Simulation summary

Task: estimate the HSE06 + transition-state theory with a kT/h prefactor result for an N(Si)2 dangling-bond defect near the interfaces of Si$_3$N$_4$ with the polar faces of GaN (3.3 Å into the amorphous Si3N4 from interface 2, the N face, (000-1), of GaN against Si3N4, total charge 0, reaction: N-H → bare N + H on a nearby anion) (remark: one path at one site in one model; not checked against measurements).
Answer: log10 of the zero-point-corrected reverse rate per second (at 125 °C) 8.9 and log10 of the zero-point-corrected reverse rate per second (at 400 °C) 10.8

Q: What does HSE06 on r2SCAN geometries give for a Zn atom (neighbours O at 1.90 and 2.03 Å; H at 1.57 and 1.91 Å; nearest metal Ga at 3.01 Å; 1.57 Å from the defect) at an O vacancy holding two H (charge 0; as two H on metals; the missing O was bonded to 1 In, 1 Ga and 1 Zn; nearest metals Ga at 1.7 Å, Zn at 1.8 Å, In at 2.7 Å, Zn at 2.8 Å and In at 3.5 Å) in low-density a-InGaZnO$_4$ (ρ = 5.24 g/cm³) (remark: such values missed their lab check; a learned potential made the glass; the sign means little, as η is near 1)?
A: The quadrupole coupling C_Q of ⁶⁷Zn is -33.5 MHz and the field-gradient asymmetry η is 0.96.

Task: estimate the RPBE on rescaled rev-vdW-DF2 geometries result for Ag in place of one Ru atom 0.2 Å below the Ru/Si-terminated CsCl-type RuSi(110) surface (remark: the same calculation in rev-vdW-DF2 missed its lab check on pure metals).
Answer: substitution energy (Ag taken from solid Ag, Ru returned to solid Ru) 1.13 eV

Task: estimate the HSE06-D3(BJ)//r2SCAN+rVV10 result for the reaction O-H* + Ru(acac)2(CO)2 → O-Ru(acac)(CO)2* + Hacac (Ru(acac)2(CO)2 = bis(acetylacetonato)dicarbonylruthenium) at a full inhibitor layer of (dimethylamino)trimethylsilane (bound by SiMe3(NMe2) + H* → SiC3H9* + C2H7N; 2.8 per nm²) on amorphous SiO$_2$ with 4.1×10¹⁴ OH/cm² (1.45 nm² cell) (remark: not checked against measurements; from a constrained structure, not a true saddle; one patch of a glass that a learned potential made; the slab has a lower form).
Answer: transition-state energy (relative to the separated reactants) 3.39 eV, activation barrier (from the adsorbed state) 4.28 eV and shift of the transition-state energy by the inhibitor (inhibited less uninhibited surface, each at its best site) 3.79 eV